DFT results

r2SCAN+rVV10 predicts that orthorhombic Hf2Pb3S7 (#36) has a compression modulus of 61 GPa.
r2SCAN+rVV10 predicts that monoclinic PtBaH3 (#15) has a formation energy per atom of -0.65 eV per atom.
DFT-r2SCAN predicts that orthorhombic Sn3Mn8Ca4Na4Sb5 (#25) has a shear elastic modulus of 26 GPa and a modulus of elasticity of 65 GPa.
r2SCAN+rVV10 predicts that a (331)-oriented surface of cubic Al4Sb3As (#215) (remark: may be polar) has a surface energy σ of 0.96 J/m^2.
r2SCAN+rVV10 gives the (321) surface of Ti5SnTe2 (I4/mcm) a surface energy σ of 1.16 J/m^2.
DFT-HSE06 predicts that Ca6CeO8 (Fm-3m) has a theoretical minimum vertical gap between the valence and conduction bands of 4.83 eV, a theoretical Eg (with SOC) of 4.66 eV, a theoretical density of 3.72 g/cm^3 and a formation energy ΔEcp relative to the most competing phases of 66 meV atom⁻¹.
r2SCAN+rVV10 gives tetragonal Hf3MgS6 (#141) an ωp,mid/ωp,max (principal values) of 1, a flat-surface solar absorptance of 71 %, a visible light transmittance of a film 10 nm thick of 87 %, a plasmonic figure of merit −ε′/ε″ at 633 nm of 0.00, a reflectivity R(λ = 633 nm) of 10 % and a 633 nm reflectivity contrast between light polarizations of 5 points.
r2SCAN+rVV10 gives rhombohedral AgSbS2 (#148) a shear elastic modulus of 16 GPa and a modulus of elasticity of 41 GPa.
r2SCAN+U gives hexagonal RhGa2Cu3O6 (#193) an atomic volume of 11.2 Å3/atom.
r2SCAN+rVV10 predicts that cubic In3TlP4 (#215) has a formation energy per atom of -0.22 eV per atom.
phonons at Γ and the response to a field (r2SCAN) gives orthorhombic Cu3TlS2 (#60) a total (electronic + ionic) dielectric constant passed to AMSET of 23.1 and a ħω_po of 8 meV.
Experimentally, LuBO3 (phase not stated) has a density of 6.9 g/cm³. PBE0 gives hexagonal LuBO3 (#176) a theoretical minimum vertical gap between the valence and conduction bands of 5.45 eV, a theoretical density of 5.50 g/cm^3 and a formation energy ΔEcp relative to the most competing phases of 144 meV atom⁻¹.